DFT results

1. zinc-blende GaAs (space group F-43m), Zn on Ga's site next to a vacancy of As, charge -1, spin 1/2, about Cs symmetry: r2SCAN on HSE06 geometries (remark: this charge is never the stable one) net spin on all the As atoms 0.35 electrons, net spin on all the Ga atoms 0.65 electrons, net spin on all the Zn atoms 0.00 electrons